Computed values

Q: What does r2SCAN+rVV10 give for the reaction HCl(g) → HCl(surface, split or whole) on restructured α-cristobalite-phase SiO$_2$(101) with NH$_2$ present, after adsorbing 3.7 HCl per square nanometre (simulation cell with a 1.63 nm² cross-section parallel to the surface) (remark: not checked against measurements; the surface is metastable, as it has a lower form)?
A: The mean reaction energy (from zero up to this coverage) is -1.01 eV and the mean reaction energy (from 2.5 per nm² up to this coverage) is -1.01 eV.

Task: estimate the r2SCAN+rVV10 result for anatase TiO$_2$(001) with 10.9 O nm⁻² substituted by S, starting from the clean surface (simulation cell with a 1.28 nm² cross-section parallel to the surface) (remark: a rebuilt layer, which a real surface needn't reach; the starting surface has a lower form).
Answer: mean Bader charge (added S bonded to 2 Ti) -0.88 e and mean S-Ti bond length (added S bonded to 2 Ti) 2.306 Å

Q: What does PBEsol with a finer k-mesh on r2SCAN+rVV10 geometries give for a metal-ferroelectric-metal stack of (111)-oriented Pca2_1 Hf$_{0.5}$Zr$_{0.5}$O$_2$ and Rh(111) electrodes at zero bias (6 cation planes thick, ordered alloy, fcc Rh strained to fit the film, abrupt single-domain model, polarization counted from cubic fluorite, with 1/2 H added for each outermost cation at its top interface) (remark: not checked against measurements)?
A: The energy difference between the polarities (polarized up minus down) is -0.20 J/m².

Task: estimate the LAK on r2SCAN+rVV10 geometries result for 2H-MoTe2 (P63/mmc) with N on 1.56% of the Te sites (4.1×10²⁰ cm⁻³) (bulk layered crystal, periodic array of neutral dopants, at the undoped r2SCAN+rVV10 lattice, no spin-orbit coupling) (remark: not checked against measurements).
Answer: energy of the conduction valley at K relative to the band edge (undoped host) 0.172 eV, change on doping in the energy of the conduction valley at K relative to the band edge -0.085 eV and depth of the valence valley at K below the valence band edge (undoped host) 0.025 eV